Simulation summary

| compound | space group | system | functional | result |
|---|---|---|---|---|
| CdAt3 | C2 | neutral point defect V_At (site 3 of 4), 32-atom host supercell | HLE17 | cell spin magnetic moment 1 μ_B; largest on-site spin moment 0.118 μ_B |
| InCuLu | P31m | - | r2SCAN | length of lattice vector a 7.395 angstrom; lattice constant c 3.764 angstrom |